crystal; space group; theory; unscreened plasma frequency [eV]; Fermi velocity vF (rms) [×10⁵ m/s]; product of electrical resistivity ρ and carrier mean free path λ [×10⁻¹⁶ Ω m²]; lowest plasma frequency ωp [eV]; largest principal plasma frequency [eV]; resistivity–mean free path product along the best axis [×10⁻¹⁶ Ω m²]
InNbPd2; P4/mmm; r2SCAN; 6.05; 5.91; 8.62; 5.92; 6.12; 8.01
RuMgSc4; P4/mmm; r2SCAN; 2.36; 2.76; 27.2; 0.66; 2.85; 19.0
Ni2BaSb2; P21/m; r2SCAN; 3.74; 4.19; 15.6; 2.00; 4.41; 11.6
InCo2Sc3; P4/mmm; r2SCAN; 3.86; 5.55; 19.7; 2.86; 4.27; 15.6
Hf4VIn3; P4/mmm; r2SCAN; 3.13; 3.15; 17.9; 2.11; 3.52; 14.3
Ga3Ti10Sb3; P-62m; r2SCAN; 2.11; 2.27; 26.2; 1.83; 2.60; 18.8
Bi4In3Ba2; Cmce; r²SCAN+rVV10; 2.94; 4.96; 31.5; 1.67; 3.88; 21.0
Bi2MgNiO6; P21/c; r²SCAN+U; 0.34; 1.21; 593; 0.29; 0.37; 539